According to DFT-PBEsol, the LaN2OTa (010) surface in Pbcm, No. 57 (8.4 Å film) has a VBM depth below vacuum of 5.22 eV.
At the DFT-PBEsol level, the AlCu3Ti2 (010) surface in Cmmm, No. 65 (6.3 Å film) shows a magnetization M of 0.17 μB per atom.
According to r2SCAN-L, a W substitutional on Nb (W_Nb) (site 3 of 4) in CNNb2 in P3m1, No. 156 (6.25% W) has a density of states within about 0.4 eV of the Fermi energy of 0.400 states/eV per atom.
At the hybrid DFT (HSE06) level, a neutral Nb-on-Al antisite defect (Nb_Al) in aluminum niobate in C2/c, No. 15 (24-atom cell) (remark: doubtful: the result may have an error that comes from the set-up or the analysis) shows a largest atomic spin magnetic moment of 0.427 μB.